* Sr4Bi3 (I-43d): r²SCAN+rVV10 mean Bader basin volume (Sr) 22.1 Å³, mean Bader basin volume (Bi) 56.5 Å³
* ScCo₃Si₂ (C2/m, no. 12): DFT (r2SCAN) mean Bader basin volume (Sc) 10.4 Å³, mean Bader basin volume (Co) 13.2 Å³, mean Bader basin volume (Si) 13.5 Å³
* HfTiPd4 (C2/m): DFT (r2SCAN) mean Bader basin volume (Hf) 12.7 Å³, mean Bader basin volume (Ti) 9.8 Å³, mean Bader basin volume (Pd) 18.4 Å³
* Sr₂CuAu₃Ga₄ (P-4m2, no. 115): DFT (r2SCAN) mean Bader basin volume (Sr) 18.8 Å³, mean Bader basin volume (Cu) 18.0 Å³, mean Bader basin volume (Au) 27.5 Å³, mean Bader basin volume (Ga) 17.5 Å³
* Rb₂PuS₃ (C2/m, no. 12): r²SCAN+rVV10 mean Bader basin volume (Rb) 27.9 Å³, mean Bader basin volume (Pu) 19.6 Å³, mean Bader basin volume (S) 33.7 Å³
* TlMoF₆ (C2/m, no. 12): r²SCAN+U mean Bader basin volume (Tl) 28.7 Å³, mean Bader basin volume (Mo) 8.9 Å³, mean Bader basin volume (F) 15.9 Å³
* Hf₆CoCu (I4/mmm, no. 139): DFT (r2SCAN) mean Bader basin volume (Hf) 19.4 Å³, mean Bader basin volume (Co) 19.0 Å³, mean Bader basin volume (Cu) 18.1 Å³
* Ca₃Pd₂Al₉ (Immm, no. 71): DFT (r2SCAN) mean Bader basin volume (Ca) 13.7 Å³, mean Bader basin volume (Pd) 27.5 Å³, mean Bader basin volume (Al) 19.3 Å³